Computed values

## tetragonal MgSc2Fe [No. 123], -1% (001) biaxial strain
AM05 results
density of states within about 0.2 eV of the Fermi level: 0.503 states/eV per atom
energy relative to the unstrained cell: 1.804 meV/atom
mean in-plane stress, positive in tension: -1.124 GPa